rev-vdW-DF2//r2SCAN+rVV10 gives the reaction O-GaMe2* + OH → O-GaMe(CH2)* + H2O (hydrogen abstraction by a radical; following O-H* + GaMe3 → O-GaMe2* + CH4; the grafted Ga is bonded to one O and one OH of the surface) on low-cristobalite SiO2(101) carrying 4.9 single (Q³) SiOH groups per 100 Å² (1.63 nm² supercell) (remark: not checked against measurements; a lower path may exist; depends by tenths of an eV on whether the radical is hydrogen-bonded; depends on whether the radical takes a hydrogen bond; the saddle may be that of another motion) an activation energy E_a measured from the adsorbed state of 0.35 eV, an E_TS relative to the separated reactants of -0.27 eV and a back-reaction barrier from the surface-bound products of 0.76 eV.